1. MgCdS2 [P3m1], temperature: 300: r²SCAN+rVV10 c-axis phonon thermal conductivity κph at T = 300 K (Boltzmann transport equation, r²SCAN meta-GGA) 3.08 W/(m·K)
2. SrCaAuSb [P4/nmm], temperature: 300, bands: hse06, carriers: holes, doping: 19: r²SCAN's bands fitted to HSE06's (with spin-orbit coupling) bandgap of the input band structure (HSE06 with SOC) 0.60 eV
3. NaYMg2S4 [P-3m1]: DFT-r2SCAN volume 23 Å³ per atom
4. Ti4BCS2 [P-3m1], spin-orbit: if heavy: DFT-r2SCAN r2SCAN resistivity of a square wire of width 8 nm at 300 K, including any spin-orbit correction 39.0 μΩ·cm
5. HoScHg (101) surface [Pnma]: DFT-r2SCAN E_surf 1.3 J m⁻²
6. silicon monophosphide (SiP) [I4/m]: DFT-r2SCAN formation enthalpy -0.2 eV per atom; vs lab value: SiP (Cmc21): formation enthalpy = -0.321 eV/atom (298 K, relative to white phosphorus)
7. NiB4O7 [Cmcm]: r²SCAN+U bulk modulus 236 GPa
8. Mg2ZnS3 [Imm2]: DFT-HSE06 calculated bandgap energy 4.1 eV
9. Ag2CdSiTe4 [I-4]: DFT-r2SCAN D_calc 5.69 g cm⁻³, E_compound − E_competing phases -2 meV atom⁻¹, cohesive energy Ec 2.80 eV per atom
10. Zn2GeSiAs4 [I-4], (102) surface: DFT-r2SCAN E_surf 0.8 J m⁻²
11. Tb12P3Se10 [R3], wavelength: 555, thickness: 200: DFT-r2SCAN polarization contrast in reflectance at 555 nm 4 points
12. NaAsP2S6 [P1]: DD-r²SCANH with spin-orbit coupling calculated bandgap energy 2.9 eV